Sr substituting for U in USi3 [Pm-3m] (1 in 8) was studied in MACE-MPA-0 (machine-learned potential), where its substitution energy E_sub equals 3.69 eV.

Within PET-MAD-S 1.6 (machine-learned potential), the Ca2Cu3Ge(10-10) surface [P63/mmc, No. 194] (9.2-Å-thick slab) is found to have an E_surf of 0.86 J m⁻².

Within LDA, the (11-20) surface of FrPbCO3F [P-6m2] (13.5 Å film) is found to have an E_vac − E_VBM of 5.67 eV.

A sheet of Bi2SSe2 [R3m, No. 160] (1 layer thick) was studied in r2SCAN+rVV10, where its cleavage energy Ecl equals 0.30 J m⁻².